Calculated properties

* orthorhombic aluminium tetraoxycarbide (Cmc2_1), point defect V_{O}, site 4a at 0 0.2 0.84: r2SCAN with HSE06 band edges transition level above valence band (+2/+1) 1.94 eV, transition level below conduction band (+2/+1) 3.25 eV, transition level above valence band (+1/0) 2.27 eV, transition level below conduction band (+1/0) 2.92 eV, transition level above valence band (0/-1) 5.10 eV, transition level below conduction band (0/-1) 0.09 eV
* wurtzite beryllium monoxide (P6_3mc), F_{O}–B_{Be} pair: PBE0 (remark: B_Be–F_O(-3) can rearrange into a lower defect; B_Be–F_O can rearrange into a lower defect) transition level above valence band (-2/-3) 8.46 eV
* Sn0.857Mo0.143S2 (P-3m1), random substitutional alloy: r2SCAN+rVV10 mean nearest neighbour distances (Sn–S) 2.57 Å, mean nearest neighbour distances (Mo–S) 2.46 Å
* trigonal AgMgGaF6 (P-31c), point defect Si_{Ga}: hybrid DFT (HSE06) transition level above valence band (+1/0) 4.32 eV, transition level below conduction band (+1/0) 0.24 eV
* B4 zinc monoxide, H_{i}–V_{Zn} pair: hybrid DFT (HSE06) transition level above valence band (+1/0) 0.23 eV, transition level below conduction band (+1/0) 2.30 eV, transition level above valence band (0/-1) 0.65 eV, transition level below conduction band (0/-1) 1.88 eV
* Cu2CdSi0.375Ge0.625S4 (Pmn2_1), random substitutional alloy: DFT (r2SCAN) volume 19.5 Å³/atom
* orthorhombic Ca5Ga2Sb6 (Pbam), point defect Te_{Sb}, site 4h at 0.16 0.09 0.5: r2SCAN+rVV10 with HSE06 band edges transition level above valence band (+1/0) 0.36 eV, transition level below conduction band (+1/0) 0.01 eV
* tetragonal Sr2GaNbO6 (I4/m), point defect V_{O}, site 4e at 0 0 0.25, in the growth that favours it most: r2SCAN with HSE06 band edges (remark: further charges may be stable) formation energy with Fermi level at valence band top (charge +2) -4.92 eV, formation energy with Fermi level at valence band top (charge +1) -1.39 eV, formation energy with Fermi level at valence band top (charge 0) 2.06 eV, formation energy with Fermi level at valence band top (charge -1) 6.22 eV, formation energy with Fermi level at valence band top (charge -2) 10.70 eV, formation energy with Fermi level at valence band top (charge -3) 15.76 eV
* 4H-carborundum, Ge_{Si}–F_{C} pair: hybrid DFT (HSE06) binding energy (positive if they attract) (F_C(+3) + Ge_Si(0) → F_C–Ge_Si(+3)) 0.17 eV, binding energy (positive if they attract) (F_C(+1) + Ge_Si(0) → F_C–Ge_Si(+1)) 0.55 eV, binding energy (positive if they attract) (F_C(0) + Ge_Si(0) → F_C–Ge_Si(0)) 0.54 eV, binding energy (positive if they attract) (F_C(-1) + Ge_Si(0) → F_C–Ge_Si(-1)) 0.58 eV
* monoclinic La3BiO3 (C2/m), (0 1 0) face, La3BiO3-terminated, with La3BiO3 beneath, from the bulk band edges: hybrid DFT (HSE06) ionization energy 2.63 eV
* Sr3Hf2O7 (Ccce), (001) surface, ending in 2 O over Sr3Hf2O3, from the bulk band edges: DFT (r2SCAN) electron affinity 1.25 eV
* Sc2GeS (R-3m), (0001) surface, ending in half a plane of S over Sc: DFT (r2SCAN) tensile surface stress averaged over directions -1.4 N/m